Calculated properties

According to Stillinger-Weber (force field), Se1 Te1 Zn2 (space group #160) has a second-order elastic constant C44 of 28.31 GPa, a Hill-averaged Poisson ratio of 0.316, a longitudinal sound velocity v_l (polycrystalline) of 4.724 km/s, a transverse sound velocity v_t of the polycrystalline aggregate of 2.448 km/s and a Debye temperature from elastic wave velocities of 276.7 K. At the PBE level, Ga1 N3 Sc1 Y1 (space group #107) shows a lowest optical-branch frequency at the BZ center (negative for an imaginary mode) of -178.8 cm-1. According to r2SCAN+rVV10, Ge1 N4 Si1 Sn2 (space group #26) has an electron band mass of 0.28 mₑ. At the MACE-MPA-0 (machine-learned potential) level, Fe2 O6 Sr1 Ti1 (space group #146) (remark: without LO-TO splitting) shows a top zone-centre optical mode of 630 cm-1. At the PBE0@PBE level, cubic perovskite barium zirconate shows a theoretical VBM–CBM gap of 5.8 eV. In experiments on BaZrO3 (Pm-3m), the band gap is 5.3 eV (cubic perovskite). According to r2SCAN+rVV10, demicheleite-(Cl) (bismuth sulfochloride) (-3% [010] uniaxial strain) has a theoretical VBM–CBM gap of 2.2 eV. As measured, unstrained BiSCl (SbSI type, Pnma) has a band gap of 1.89 eV. According to PBEsol, tungsten triselenide (WSe₃) (space group #2) (remark: without LO-TO splitting) has a top zone-centre optical mode of 286 cm-1. At the GFN1-xTB (tight binding) level, Nb2 S3 Se1 (space group #160) shows an atomic volume of 16 A^3/atom.